Simulation summary

TM predicts that Ba2SbO6 (Fm-3m) has a volume of 15.8 Å³ per atom.